At the r²SCAN level, Fe<sub>2</sub>Co<sub>3</sub>Ga intermetallic in No. 164 shows a magnetization μ_0M (r2SCAN) of 1.70 T.
At the r²SCAN level, MnAl<sub>5</sub> intermetallic in No. 189 shows a magnetization μ_0M (r2SCAN) of 0.00 T.
At the r²SCAN level, Fe<sub>3</sub>Ni<sub>12</sub>Zn intermetallic in No. 123 shows a magnetization μ_0M (r2SCAN) of 1.14 T, an anisotropy field μ0H_A (self-consistent r2SCAN) of -0.57 T, an upper bound on (BH)_max from self-consistent r2SCAN of 0 kJ/m³ and a self-consistent r2SCAN magnetic hardness parameter of 0.00.
At the r²SCAN level, Fe<sub>3</sub>Ni<sub>4</sub>Ga intermetallic in No. 139 shows a magnetization μ_0M (r2SCAN) of 1.43 T, an anisotropy field μ0H_A (self-consistent r2SCAN) of -1.49 T, an upper bound on (BH)_max from self-consistent r2SCAN of 0 kJ/m³ and a self-consistent r2SCAN magnetic hardness parameter of 0.00.
At the r²SCAN level, YMnSi (yttrium manganese silicide) in No. 62 shows a magnetization μ_0M (r2SCAN) of 0.00 T.